Simulation summary

IrCo3Si4 (No. 146), copper substitutional on iridium (Cu_Ir), on 1 of 4 sublattice sites by DFT (r2SCAN) -> calculated energy of the lowest unoccupied state relative to the highest occupied state 0.000 eV
CuZr2Sb3 (No. 115), neutral antimony monovacancy (V_Sb) (8-fold site), calculated in a cell of 24 atoms by DFT-PBEsol -> mean radial displacement of the defect's first coordination shell (positive outward) -0.011 angstrom, max. displacement of host atoms 0.061 angstrom
ordered Al0.25Ga0.75P (No. 215) by PET-OMAD-S+D3(BJ) (machine-learned potential) -> formation enthalpy -0.4 eV atom⁻¹
In2Ga2PAs3 (R3m) by DFT (LDA) -> length of lattice vector a 4.077 angstrom, c-axis length 40.20 angstrom, calculated density 5.378 g/cc, mean NN distance 2.462 angstrom, separation of the closest pair of atoms 2.421 angstrom
K2MnS2 (No. 72), bromine substitutional on sulfur (Br_S), doped with 25% bromine by DFT-PBEsol -> total magnetic moment per cell 9 μ_B, largest on-site spin moment 3.825 μ_B
MoSi2-type Au2Al(110), slab thickness = 11.7 Å by PET-OMAD-S (machine-learned potential) -> surface energy 0.8 J m⁻²
CuBiOTe (No. 129), neutral oxygen monovacancy (V_O), calculated in a cell of 32 atoms by DFT-PBE -> mean radial displacement of the defect's first coordination shell (positive outward) -0.010 angstrom, max. displacement of host atoms 0.253 angstrom
TiCoNi2Al2(010) (No. 38), slab thickness = 4.0 Å by DFT (r2SCAN) -> mean NN distance 2.275 angstrom, distance between the top and bottom atomic planes of the slab 2.774 angstrom, separation of the closest pair of atoms 2.157 angstrom